Crystal, System, Functional, Remark, Result
Co on Si's site near the interface of pseudomorphic Si0.75Ge0.25 on Si(001), "distance from interface 1 into Si0.75Ge0.25 = 2.1 Å, 4 bonds to Si", r2SCAN, one site in one model, "E(0/-1) − EV, with EV of Si0.75Ge0.25 0.26 eV"
V_Ge near the SiO2/Si0.75Ge0.25(001) interface with Si0.75Ge0.25 coherently strained to Si, "6.1 Å into Si0.75Ge0.25 from interface 2, local environment 1 Ge + 3 Si", HISS, one site in one model; a nearby site is lower; a lower state of another sort isn't counted; the same calculation in HSE06 missed its lab check, "E(+1/0) − EV, with EV of Si0.75Ge0.25 0.28 eV"
"substitutional Pt on the Si site near the interface in the HfO2/SiO2/Si0.75Ge0.25(001) stack, Si0.75Ge0.25 strained to Si", "3.1 Å below interface 1 on the Si0.75Ge0.25 side, top SiO2/Si0.75Ge0.25(001) interface", TASK, one site in one model, "E(0/-1) − EV, with EV of Si0.75Ge0.25 0.51 eV; E(-1/-2) − EV, with EV of Si0.75Ge0.25 0.82 eV"